amorphous SiO2 with 4.1 OH per nm², reaction O-H* + MoCl5 → O-MoCl4* + HCl at a full inhibitor layer of 1,3-dimethylimidazol-2-ylidene (bound by IMe + H* → C5H9N2*; 0.7 per nm²), 1.45 nm² cell by HSE06-D3(BJ)//r2SCAN+rVV10 (remark: not checked against measurements; one patch of a glass that a learned potential made; the slab has a lower form) -> apparent barrier (transition state vs. separated reactants) -0.27 eV, E$_{a}$ from the adsorbed state 2.02 eV, E$_{TS}$(inhibited) − E$_{TS}$(uninhibited), each at its best site 0.24 eV, reaction energy before product desorption, relative to the separated reactants -0.53 eV, reaction energy including product desorption, relative to the separated reactants -0.68 eV